## ordered In0.75Ga0.25Se in P3m1
PBE+D3(BJ) results
hole eff. mass (directional harmonic avg.): 0.130 m_e